| Crystal | Theory | Remark | Barrier height ΦBn [eV] | Barrier height ΦBp [eV] |
|---|---|---|---|---|
| InP(001)–Gd3Si5 interface | r2SCAN with HSE06 band edges | this method failed a lab check: a barrier's change between two contacts on one III–V crystal; this method failed a lab check: a barrier's change between two nitrides or other such compounds on Si or Ge; 4f levels left out | 0.211 | 1.13 |